formula & symmetry & system & functional & mean outward NN displacement Δr around the defect [Å] & greatest distance moved by any host atom [Å] \\
\hline
La2CuMn3Ge4 & P-4m2 & neutral La-on-Mn antisite (site 1 of 3), 30-atom cell & r2SCAN meta-GGA & 0.259 & 0.264 \\
Ag$_4$Zn$_3$ & I4/mmm, no. 139 & neutral Ag-on-Zn antisite defect ($\mathrm{Ag_{Zn}}$) (next to 4 Ag and 8 Zn), 35-atom simulation cell & r2SCAN meta-GGA & 0.034 & 0.091 \\